Simulation summary

Al10As3P5Sb2 (Pm) was studied in PET-OMat-S (machine-learned potential), where its transverse sound velocity vt of the polycrystalline aggregate equals 3.048 km/s and its θD from elastic constants equals 382.9 K. Within EAM (force field), TaTiPtAl3 (P63mc) (remark: doubtful: it relaxed to a cell whose proportions differ from the given one's by over 8%) is found to have a transverse sound velocity vt of the polycrystalline aggregate of 1.695 km/s and a θD from elastic constants of 223.7 K. Hf4Ta3NbN4 (I4mm) was studied in DFT (PBEsol), where its transverse sound velocity vt of the polycrystalline aggregate equals 2.818 km/s and its θD from elastic constants equals 390.1 K. Within DFT (PBEsol), Pd4Cr (I4/m) (remark: not the ground state) is found to have a transverse sound velocity vt of the polycrystalline aggregate of 2.377 km/s and a θD from elastic constants of 327.9 K. Ce3YAg8In4 (Pm-3m) was studied in PET-OMat-S (machine-learned potential), where its transverse sound velocity vt of the polycrystalline aggregate equals 1.682 km/s and its θD from elastic constants equals 199.4 K. TaMo3W2Al2 (I4mm) was studied in MACE-MPA-0 (machine-learned potential), where its transverse sound velocity vt of the polycrystalline aggregate equals 2.489 km/s and its θD from elastic constants equals 331.8 K. Zn6Cd4TeS3Se6 (Pm) was studied in PET-OMat-S (machine-learned potential), where its transverse sound velocity vt of the polycrystalline aggregate equals 2.095 km/s and its θD from elastic constants equals 237.0 K. Within DFT (r2SCAN), Al3GaAs2Sb2 (Pm) is found to have a transverse sound velocity vt of the polycrystalline aggregate of 2.981 km/s and a θD from elastic constants of 333.0 K.